La4TaAs2Te [P2/m] | r2SCAN+SOC | calculated E_gap: 0.00 eV
BaCu2O3 [Cmmm], under biaxial strain of +0.5% in the (001) plane | r²SCAN | mean atomic volume: 15.0 A^3/atom